DFT-r2SCAN run on Au5Ge2Sb2 in C2/m, #12 finished: E_form = 0.07 eV per atom
DFT-r2SCAN run on PdCo2Mg2Sc5 in P4/mbm, #127 finished: E_form = -0.27 eV per atom